[optB88-vdW on rev-vdW-DF2 geometries] clean aluminum (111) surface, ordered monolayer of the phosphonic acid C12H11O3P (R-PO(OH)2 → RPO3H* + ½ H2, R = biphenyl-4-yl) (remark: not checked against measurements; a thicker slab binds a little more weakly; a small difference, which magnifies errors; at one density or more, a proton has passed between the heads, so the equation gives their average form): ΔE per added molecule (3.63 → 4.15 molecules/nm², ΔE < 0 favorable) = -3.0 eV, ΔE per added molecule (4.15 → 4.84 molecules/nm², ΔE < 0 favorable) = -2.9 eV
[rev-vdW-DF2] bare monoclinic ZrO2(001), ordered monolayer of the carboxylic acid C9H18O2 (R-COOH → RCOO* + H*, R = octyl, H* on a surface anion) (remark: not checked against measurements; the surface may rebuild to a lower form; a small difference, which magnifies errors; at one density or more, includes a rearrangement of the surface): ΔE per added molecule (2.48 → 3.73 molecules/nm², ΔE < 0 favorable) = -2.6 eV
[r²SCAN+rVV10 on rev-vdW-DF2 geometries] clean NiAl(110) surface, ordered monolayer of the carboxylic acid C9H18O2 (R-COOH → RCOO* + ½ H2, R = octyl) (remark: not checked against measurements; a small difference, which magnifies errors): ΔE per added molecule (3.46 → 4.33 molecules/nm², ΔE < 0 favorable) = -2.2 eV
[optB88-vdW on rev-vdW-DF2 geometries] bare Cu(111), ordered monolayer of the alcohol C10H5F17O (R-OH → RO* + ½ H2, R = 1H,1H,2H,2H-perfluorodecyl) (remark: not checked against measurements; a small difference, which magnifies errors): ΔE per added molecule (2.60 → 3.04 molecules/nm², ΔE < 0 favorable) = -2.7 eV, ΔE per added molecule (3.04 → 3.64 molecules/nm², ΔE < 0 favorable) = -1.1 eV